DFT results

Calculations on Cu3 Ga1 Ti2 [Cmmm, orthorhombic] with HSE06 yield a net spin moment of 0.54 μB/atom.